First-principles data

Task: estimate the HSE06 on r2SCAN geometries result for an O atom (bonded to 1 In and 3 Zn; 3.09 Å from the defect) at an O vacancy holding one H (charge +1; as H on metal; the missing O was bonded to 1 Ga and 3 Zn; nearest metals Zn at 1.7 Å, Zn at 1.9 Å, Zn at 2.2 Å, Ga at 2.9 Å and Zn at 2.9 Å) in In-Ga-Zn oxide (amorphous, 1:3:6 metal atomic ratio) (remark: such values missed their lab check; a learned potential made the glass; the sign means little, as η is near 1).
Answer: ¹⁷O quadrupolar coupling constant C_Q -2.05 MHz

Q: What does r²SCAN give for an O atom (bonded to 3 Ga and 1 Zn; to 2 Ga and 1 Zn without the defect; 2.48 Å from the defect) at interstitial H (charge -1; as H on metal; nearest metals Ga at 1.7 Å, In at 2.0 Å, In at 2.7 Å, Ga at 3.1 Å and Ga at 3.1 Å) in amorphous InGaZnO4 (cooled at 270 K/ps) (remark: such values missed their lab check; a learned potential made the glass; usually not the lowest form at this charge; the sign means little, as η is near 1)?
A: The ¹⁷O quadrupolar coupling constant C_Q is 3.62 MHz and the quadrupole asymmetry parameter η is 0.97.

Q: What does r²SCAN give for an O atom (bonded to 3 In; 3.14 Å from the defect) at an O vacancy holding two H (charge +2; as one H on metal and a hydroxyl; the missing O was bonded to 1 In and 2 Ga; nearest metals Ga at 1.7 Å, Ga at 2.2 Å, In at 2.4 Å, In at 3.2 Å and Ga at 3.4 Å) in amorphous indium gallium oxide with an atomic In:Ga ratio of 3:1 (remark: such values missed their lab check; a learned potential made the glass; includes a lasting rearrangement of the glass)?
A: The ¹⁷O quadrupolar coupling constant C_Q is 6.12 MHz and the quadrupole asymmetry parameter η is 0.36.

Q: What does LAK on r2SCAN geometries give for an O atom (bonded to 2 Ga and 1 Zn; to 2 Ga without the defect; 3.22 Å from the defect) at an O vacancy holding two H (charge 0; as two H on metals; the missing O was bonded to 2 Ga and 2 Zn; nearest metals Ga at 1.9 Å, Zn at 2.3 Å, Zn at 2.7 Å, Zn at 3.0 Å and Ga at 3.0 Å) in amorphous Ga-Zn oxide (Ga:Zn = 1:1) (remark: such values missed their lab check; a learned potential made the glass)?
A: The ¹⁷O quadrupolar coupling constant C_Q is 4.88 MHz.

Q: What does LAK on r2SCAN geometries give for an O atom (bonded to 1 In and 2 Ga; 2.61 Å from the defect) at interstitial H (charge -1; as a hydroxyl; nearest metals Ga at 2.6 Å, Ga at 2.6 Å, In at 2.8 Å, Ga at 3.1 Å and Ga at 3.1 Å) in amorphous In-Ga oxide (In:Ga = 1:5) (remark: such values missed their lab check; a learned potential made the glass; metals trap two of the electrons, and in HSE06 such forms are almost never as stable as charge +1)?
A: The ¹⁷O quadrupolar coupling constant C_Q is 5.34 MHz.

Q: What does LAK on r2SCAN geometries give for an O atom (bonded to 1 In and 3 Zn; 4.00 Å from the defect) at an O vacancy (charge 0; the missing O was bonded to 2 In and 1 Zn; nearest metals Zn at 1.6 Å, In at 1.9 Å, In at 2.3 Å, Zn at 2.7 Å and Zn at 3.1 Å) in amorphous In-Zn oxide (In:Zn = 1:3) (remark: such values missed their lab check; a learned potential made the glass; it may ionize in a larger cell)?
A: The ¹⁷O quadrupolar coupling constant C_Q is 2.95 MHz.

Q: What does HSE06 on r2SCAN geometries give for an O atom (bonded to 2 In, 1 Ga and 1 Zn; 2.96 Å from the defect) at interstitial H (charge -1; as a hydroxyl; nearest metals Ga at 2.3 Å, In at 2.4 Å, Zn at 2.7 Å, In at 2.7 Å and Zn at 2.8 Å) in In-Ga-Zn oxide (amorphous, 2:1:2 metal atomic ratio) (remark: such values missed their lab check; a learned potential made the glass; it may ionize in a larger cell; metals trap two of the electrons, and in HSE06 such forms are almost never as stable as charge +1)?
A: The ¹⁷O quadrupolar coupling constant C_Q is -1.73 MHz.

Task: estimate the HSE06 on r2SCAN geometries result for an O atom (bonded to 4 Zn; 3.81 Å from the defect) at an O vacancy (charge 0; the missing O was bonded to 4 Zn; nearest metals Zn at 1.5 Å, Zn at 1.6 Å, Zn at 2.3 Å, Zn at 2.4 Å and Zn at 3.6 Å) in amorphous Ga-Zn oxide (Ga:Zn = 1:5) (remark: such values missed their lab check; a learned potential made the glass).
Answer: ¹⁷O quadrupolar coupling constant C_Q -3.80 MHz

Q: What does r²SCAN give for an O atom (bonded to 2 In and 2 Ga; 3.04 Å from the defect) at an O vacancy holding one H (charge +1; as H on metal; the missing O was bonded to 2 In and 1 Ga; nearest metals In at 2.0 Å, In at 2.1 Å, Ga at 2.8 Å, In at 3.1 Å and Ga at 3.2 Å) in amorphous indium gallium oxide with an atomic In:Ga ratio of 2:1 (remark: such values missed their lab check; a learned potential made the glass; includes a lasting rearrangement of the glass)?
A: The ¹⁷O quadrupolar coupling constant C_Q is 4.59 MHz and the quadrupole asymmetry parameter η is 0.86.

Q: What does r2SCAN with semicore states give for an O atom (bonded to 3 In and 1 Zn at 2.03 to 2.27 Å) in In-Ga-Zn oxide (amorphous, 2:1:1 metal atomic ratio) (defect-free, melt-quenched sample 6) (remark: such values missed their lab check; a learned potential made the glass)?
A: The ¹⁷O quadrupolar coupling constant C_Q is -3.38 MHz.

Q: What does r²SCAN give for an O atom (bonded to 2 In and 2 Zn; 3.28 Å from the defect) at an O vacancy holding one H (charge -1; as H on metal; the missing O was bonded to 1 In and 3 Zn; nearest metals Zn at 1.8 Å, Zn at 2.1 Å, In at 2.2 Å, Zn at 2.4 Å and Zn at 3.3 Å) in amorphous In-Zn oxide (In:Zn = 1:1) (remark: such values missed their lab check; a learned potential made the glass; it may ionize in a larger cell; metals trap two of the electrons, and in HSE06 such forms are almost never as stable as charge +1)?
A: The ¹⁷O quadrupolar coupling constant C_Q is 1.47 MHz and the quadrupole asymmetry parameter η is 0.53.

Task: estimate the HSE06 on r2SCAN geometries result for an O atom (bonded to 3 In and 1 Zn; 2.71 Å from the defect) at an O vacancy holding one H (charge -1; as H on metal; the missing O was bonded to 2 In, 1 Ga and 1 Zn; nearest metals In at 1.5 Å, In at 1.8 Å, In at 2.6 Å, In at 2.8 Å and Ga at 3.4 Å) in In-Ga-Zn oxide (amorphous, 2:3:1 metal atomic ratio) (remark: such values missed their lab check; a learned potential made the glass; metals trap two of the electrons, and in HSE06 such forms are almost never as stable as charge +1).
Answer: ¹⁷O quadrupolar coupling constant C_Q -2.49 MHz

Q: What does LAK on r2SCAN geometries give for an O atom (bonded to 3 Ga; 2.94 Å from the defect) at interstitial H (charge -1; as a hydroxyl; nearest metals Ga at 2.4 Å, Zn at 2.4 Å, Ga at 2.7 Å, Ga at 2.9 Å and Ga at 2.9 Å) in amorphous gallium zinc oxide with an atomic Ga:Zn ratio of 2:1 (remark: such values missed their lab check; a learned potential made the glass; metals trap two of the electrons, and in HSE06 such forms are almost never as stable as charge +1; includes a lasting rearrangement of the glass)?
A: The ¹⁷O quadrupolar coupling constant C_Q is 4.38 MHz.

Task: estimate the LAK on r2SCAN geometries result for an O atom (bonded to 3 In; 3.93 Å from the defect) at interstitial H (charge +1; as a hydroxyl; nearest metals In at 2.3 Å, In at 2.6 Å, Zn at 2.6 Å, In at 2.6 Å and In at 2.8 Å) in amorphous In-Ga-Zn oxide (In:Ga:Zn = 4:1:1) (remark: such values missed their lab check; a learned potential made the glass).
Answer: ¹⁷O quadrupolar coupling constant C_Q 5.26 MHz

Q: What does r2SCAN with semicore states give for an O atom (bonded to 1 Ga and 3 Zn at 1.82 to 2.46 Å) in In-Ga-Zn oxide (amorphous, 4:2:3 metal atomic ratio) (defect-free, melt-quenched sample 5) (remark: such values missed their lab check; a learned potential made the glass)?
A: The ¹⁷O quadrupolar coupling constant C_Q is -3.90 MHz.

Task: estimate the HSE06 on r2SCAN geometries result for an O atom (bonded to 3 Ga; to 4 Ga without the defect; 2.69 Å from the defect) at an O vacancy (charge +2; the missing O was bonded to 4 Ga; nearest metals Ga at 1.9 Å, Ga at 2.1 Å, Ga at 2.4 Å, Ga at 2.6 Å and Ga at 3.1 Å) in Ga2O3 in the amorphous phase (remark: such values missed their lab check; a learned potential made the glass).
Answer: ¹⁷O quadrupolar coupling constant C_Q 5.53 MHz